Computed values

r2SCAN+rVV10 predicts that the etch step (*Ge)GeF3 + Br(g) → *Ge• + GeBrF3(g) (Br• breaking the last Ge-Ge back bond; once the site has reacted with 2 F2) on mono-F-terminated Ge(100)-(2×1) (one F bonded to each dimer atom) (A = 1.28 nm² per surface cell) (remark: its electronic state is in doubt; the saddle covers only a later part of the step) has a r(Ge-Br) at the TS, bond formed of 2.26 Å, a Ge-Ge distance at the transition state, a bond that the reaction breaks of 3.20 Å and a lower-bound estimate of the imaginary harmonic frequency at the transition state of 84 cm^-1.